Computed values

When a surface W atom (bonded to 10 W, and to 2 C and Hf of the adsorbate; 0.1 Å above the adsorbate-free surface's top heavy atom) beside reacted HfCp2Me2 (split into C10H10Hf (on W) and 2 × CH3 (on W)) on pristine tungsten (110) substrate (coverage 0.88 per nm²) is calculated with r2SCAN+rVV10 (remark: other products may be lower), the smallest bonded W–W distance is 2.72 Å, the largest bond length d(W–W) is 3.24 Å, the length of the W-C bond to the adsorbed species is 2.32 Å and the length of the W-Hf bond to the adsorbed species is 3.11 Å.